First-principles data

DFT-PBE gives In5P2As3 (Imm2) (+2% biaxial strain in the (010) plane, other dimensions held) (remark: without LO-TO splitting) a top zone-centre optical mode of 288 cm-1.
DFT-PBE predicts that Hf3VCN3 (Amm2) has an a of 3.179 Å, a lattice parameter b of 9.016 Å, a lattice constant c of 6.338 Å, a ρ of 11.71 g/cc, a mean NN distance of 2.217 Å and a smallest first-neighbour distance of vanadium of 2.134 Å.
LDA+U gives ordered Mg<sub>0.5</sub>Zn<sub>0.5</sub>O (P4/mmm) ((001) plane strained biaxially by -3%) a ΔE vs. the undeformed cell of 20.66 meV/atom and a mean in-plane normal stress in the tension-positive convention of -12.35 GPa.
DFT (LDA) predicts that Al2AsP (P-4m2) (-3% uniaxial strain along [001]) has a ΔE vs. the undeformed cell of 4.587 meV/atom and a σ (uniaxial, tension positive) of -2.213 GPa.